Computed values

| compound | space group | functional | lanthanum 5d density of states at the Fermi energy per eV per lanthanum atom | lanthanum 4f density of states at the Fermi energy per eV per lanthanum atom | yttrium 4d density of states at the Fermi energy per eV per yttrium atom | gallium 4s density of states at the Fermi energy per eV per gallium atom | gallium 4p density of states at the Fermi energy per eV per gallium atom |
|---|---|---|---|---|---|---|---|
| LaY₂Ga₄ | No. 71 | DFT-r2SCAN | 0.67 | 0.080 | 0.98 | 0.018 | 0.21 |